Computed values

Compound & System & Method & Remark & Result \\
\hline
gaseous Rh(MeCp)(cod) & name: (1,5-cyclooctadiene)(methylcyclopentadienyl)rhodium & ωB97M-V without VV10//ωB97X-D3(BJ) & not checked against measurements & mean static electronic polarizability 27.7 Å³ \\
gaseous W(PF3) & name: (trifluorophosphine)tungsten & PBE0-D3(BJ)//ωB97X-D3(BJ) & not checked against measurements; includes a large, rough spin-orbit shift; a ground state's spin is unsure & vertical ionization energy 7.34 eV; adiabatic ionization energy 6.87 eV \\
polar o-HfO2 with 3.12% of the cations replaced by Ba and 1.56% of the O sites left vacant as compensation & (001) film, +1% epitaxial strain, one Hf31BaO63 SQS supercell & r2SCAN meta-GGA & not checked against measurements & calculated band gap (counting any defect levels) 4.5 eV \\
Si(111) with hydrogen termination & reaction SnCl4(g) + H* → SnCl3* + HCl(g) (exchange with a surface group; the two bonds swap partners) at a surface Si atom, 1.15 nm² surface cell & rev-vdW-DF2//r2SCAN+rVV10 & not checked against measurements & adsorption energy before reaction (negative if bound) -0.36 eV \\
oxygen vacancy in amorphous In2O3 & structure 4, 180 atoms per cell & HSE06 (relaxed in HSE06) + transition-state theory with r2SCAN prefactors & a learned potential made the glass; not checked against measurements & log10 of the defect's diffusivity in cm²/s (charge +2, at 100 °C) -16.5; log10 of the defect's diffusivity in cm²/s (charge +2, at 200 °C) -13.3; log10 of the defect's diffusivity in cm²/s (charge +2, at 300 °C) -11.2; log10 of the defect's diffusivity in cm²/s (charge +2, at 400 °C) -9.7 \\
a-SiO2 with a surface OH coverage of 4.1 per nm² & reaction O-H* + MoO2Cl2 → O-MoO2Cl* + HCl at a full inhibitor layer of acetic acid (bound by AcOH + OH* → C2H3O2* + H2O; 3.4 per nm²), less one molecule per cell,, 1.45 nm² surface unit cell & r2SCAN+rVV10 & not checked against measurements; an unconfirmed saddle; one patch of a glass that a learned potential made; the slab has a lower form & transition-state energy (relative to the separated reactants) -0.10 eV; activation barrier (from the adsorbed state) 0.73 eV \\
Si4O5N2 in the amorphous state & reaction Si-N + H2O → Si-OH + H-N of one molecule with one Si-N bond, for one 1.75 Å bond between the attacked Si (bound to 2 O, 2 N) and the leaving N (bound to 3 Si, at 115° and 129° to the bond), selected for a low-energy transition state & PBE0-D3(BJ) on r2SCAN+rVV10 geometries & a learned potential made the glass; the attacked bond doesn't fully break & calculated gap of the cell at Γ (at the transition state) 6.68 eV; calculated gap of the cell at Γ (in the product) 6.65 eV \\
amorphous InGaZnO4 & In atom (bonded to 6 O; 3.93 Å from the defect) at interstitial H (charge -1; as H on metal; nearest metals Ga at 1.8 Å, In at 2.0 Å, Ga at 2.9 Å, In at 2.9 Å and In at 3.0 Å) & LAK on r2SCAN geometries & such values missed their lab check, which had only other elements; a learned potential made the glass; usually not the lowest form at this charge & quadrupole coupling C_Q of ¹¹⁵In 103 MHz \\